Computed values

DFT-PBEsol predicts that Hf2TiNbN4 in P2/m (remark: without LO-TO splitting) has a highest phonon wavenumber at q = 0 (without LO–TO splitting) of 576 1/cm.
hybrid DFT (HSE06) gives In₃Ga₂As₅ (indium gallium arsenide) in #160 (+3% equibiaxial strain in (0001), other strain components zero) a calculated band-gap energy of 0.21 eV.
GW (G₀W₀@r²SCAN) gives SnSi5 in Imm2 a calculated minimum direct band gap of 1.171 eV.
hybrid DFT (HSE06) predicts that ErPtBi intermetallic in #216 (+2% equibiaxial strain in (001), other strain components zero) has a calculated band-gap energy of 0.00 eV.